[r2SCAN+rVV10] Cl-saturated Si(111) (one Cl bonded to each top Si atom) after 6.9 Cl per nm² has been adsorbed, surface unit cell of 1.15 nm² (remark: a rebuilt layer, which a real surface needn't reach; from a provisional projection): mean ICOHP of the intact back bonds to Si before the modification (surface Si bonded to 1 Cl of the added atoms) = -5.51 eV, mean ICOHP of the intact back bonds to Si after the modification (surface Si bonded to 1 Cl of the added atoms) = -5.65 eV